Simulation summary

Calculations on a (101̄0) slab of hexagonal Ti₃Rh₂In₃ intermetallic in P6̄2m (a half layer of TiIn termination above In) with DFT-r2SCAN yield a surface energy γ of 1.49 J m-2. Calculations on the (10-10) surface of Y3CuSnS7 in P63 (ending in half a plane of Cu over S) with DFT-r2SCAN yield a surface energy γ of 0.60 J m-2. With r2SCAN+U, we obtain for rhombohedral chromium(III) sulfate(0001) in R3̄ (Cr termination above 3 O) a surface energy γ of 1.13 J m-2. With DFT-r2SCAN, we obtain for 3C-SrIrO₃(0 1 0) (a half layer of Ir termination above O) a surface energy γ of 1.30 J m-2. With r2SCAN+U, we obtain for a (3 1 2̄) slab of monoclinic NiMn₄O₈ (nickel manganese oxide) in C2/m (O termination above O and Mn) a surface energy γ of 0.91 J m-2. With DFT-r2SCAN, we obtain for the (10-10) surface of EuAgP in P63/mmc (ending in half a plane of Eu over AgP) a surface energy γ of 1.04 J m-2. Calculations on a (0 1 0) slab of orthorhombic MnRhBi₃ intermetallic in Cmmm (Bi termination above 2 Bi) with r2SCAN+rVV10 yield a surface energy γ of 0.27 J m-2. Calculations on a (0 1 0) slab of orthorhombic Zr₂Cr₄Si₅ (zirconium chromium silicide) in Ibam (Si termination above Cr) with DFT-r2SCAN yield a surface energy γ of 1.87 J m-2. Calculations on γ-copper molybdate(0 1 1̄) (3 O termination above 3 Mo) with DFT-r2SCAN yield a surface energy γ of 0.20 J m-2. With DFT-r2SCAN, we obtain for the (101) surface of HoCo2Si2 in I4/mmm (ending in half a plane of Ho over Co) a surface energy γ of 2.39 J m-2. With DFT-r2SCAN, we obtain for the (121) surface of ScZr2Ni4Si4 in Immm (ending in Ni over Si) a surface energy γ of 1.84 J m-2. With DFT-r2SCAN, we obtain for the (001) surface of Ba2V2Te2O11 in P21/m (ending in O over V, 2 O, O, BaO and 2 Te) a surface energy γ of 0.48 J m-2.